IrAu<sub>2</sub>Zn<sub>3</sub> (Cmmm); r2SCAN; density of states at the Fermi energy including spin-orbit interaction: 0.25 per eV per atom
Rb<sub>3</sub>TlMn<sub>2</sub>Cl<sub>9</sub> (P-3m1); r2SCAN+U+rVV10; density of states at the Fermi energy including spin-orbit interaction: 0.11 per eV per atom
ordered MnI<sub>2.5</sub>Br<sub>0.5</sub> (Pm); r2SCAN+U+rVV10; density of states at the Fermi energy including spin-orbit interaction: 0.18 per eV per atom
AcAg2Ge2 (I4/mmm); r2SCAN; density of states at the Fermi energy including spin-orbit interaction: 0.25 per eV per atom